According to r²SCAN+rVV10, Nb4PTe4 in Pbam (no spin) has a theoretical density of 6.46 g/cm³, an atomisation energy per atom of 5.24 eV atom⁻¹ and a total density of states (TDOS) at EF of 0.302 per eV per atom.